DFT results

N at the Σ5 (210)[001] symmetric tilt grain boundary in fcc Ir, one solute atom per 0.83 nm²; RPBE (remark: the same calculation in r2SCAN missed its lab check); E_seg,min (from a bulk Ir interstitial site, negative if bound): -1.12 eV